First-principles data

ordered Sc<sub>0.5</sub>In<sub>0.5</sub>N (space group No. 160)
functional: hybrid DFT (HSE06)
calculated E<sub>gap</sub>: 2.2 eV